First-principles data

compound, symmetry, case, method, result
magnesium nickel antimonide MgNi₂Sb, Fm3̄m, "Ag replacing Ni (Ag_Ni), 1 out of 16", PBEsol+DMFT, largest lasting moment of a d shell in the paramagnet 0.051 μB; largest instantaneous moment of a d shell 0.864 μB
iridium nickel silicide Ir₃NiSi₂, Pmc2₁, -, PBEsol+DMFT, largest lasting moment of a d shell in the paramagnet 0.121 μB; largest instantaneous moment of a d shell 1.002 μB
nickel gold telluride NiAuTe₄, P2/m, "neutral interstitial H (Hᵢ), periodic cell with 24 atoms", PBEsol+DMFT, largest lasting moment of a d shell in the paramagnet 0.150 μB; largest instantaneous moment of a d shell 1.025 μB
Ti₄Co₃ intermetallic, R3̄, "neutral Ti vacancy defect (Vac_Ti) (next to 6 Co and 2 Ti), periodic cell with 28 atoms", PBEsol+DMFT, largest lasting moment of a d shell in the paramagnet 0.308 μB; largest instantaneous moment of a d shell 1.666 μB
Mg₂NiAg intermetallic, Fm3̄m, -, PBEsol+DMFT, largest lasting moment of a d shell in the paramagnet 0.066 μB; largest instantaneous moment of a d shell 0.854 μB; mass enhancement of the quasiparticles 1.171
Mn₂Fe₃ intermetallic, C2/m, -, PBEsol+DMFT, largest lasting moment of a d shell in the paramagnet 0.759 μB; largest instantaneous moment of a d shell 2.115 μB; mass enhancement of the quasiparticles 1.929
calcium titanium oxide CaTi₂O₄, Cmcm, "Ba replacing Ca (Ba_Ca), x_Ba = 25%", PBEsol+DMFT, largest lasting moment of a d shell in the paramagnet 0.277 μB; largest instantaneous moment of a d shell 1.347 μB
C1 Cd1 N2, R3̄m, "Fe replacing Cd (Fe_Cd), 1 out of 13", PBEsol+DMFT, largest lasting moment of a d shell in the paramagnet 3.799 μB; largest instantaneous moment of a d shell 3.830 μB
nickel bismuth telluride NiBiTe, P3m1, -, PBEsol+DMFT, largest lasting moment of a d shell in the paramagnet 0.046 μB; largest instantaneous moment of a d shell 0.972 μB; mass enhancement of the quasiparticles 1.110
barium titanium aluminum oxide BaTi₂AlO₆, Cm, "neutral interstitial F (Fᵢ), periodic cell with 30 atoms", PBEsol+DMFT, largest lasting moment of a d shell in the paramagnet 0.973 μB; largest instantaneous moment of a d shell 1.388 μB
rubidium chromium vanadium chloride RbCrVCl₆, P312, -, PBEsol+DMFT, largest lasting moment of a d shell in the paramagnet 3.005 μB; largest instantaneous moment of a d shell 3.125 μB
ScMo₂Al₄ intermetallic, I4/mmm, "(1 0 1)-oriented surface, 4.1 Å thin film", PBEsol+DMFT, largest lasting moment of a d shell in the paramagnet 0.098 μB; largest instantaneous moment of a d shell 1.784 μB; mass enhancement of the quasiparticles 1.040